| Formula | System | Theory | Remark | Weakening of adsorption relative to the clean surface (positive if weaker) [eV] |
|---|---|---|---|---|
| CH3CHI(ads) on Ru(0001) at a preadsorbed DMBD coverage of 1.3 nm⁻² | 1.59 nm² cell, dmbd: 2,3-dimethylbutadiene | RPBE//rev-vdW-DF2 | the same calculation in rev-vdW-DF2 missed its lab check on clean surfaces; the clean surface's cell may differ in width | 0.03 |